rhombohedral FOY, gadolinium dopant on an yttrium site; HSE06 (remark: this charge state isn't settled); Gd–O nearest-neighbour bond length for charge +3: 2.21 Å; Gd off-site displacement, q = +3: 0.22 Å; Gd–O nearest-neighbour bond length for charge +2: 2.22 Å; Gd off-site displacement, q = +2: 0.19 Å; Gd–O nearest-neighbour bond length for charge 0: 2.30 Å; Gd off-site displacement, q = 0: 0.01 Å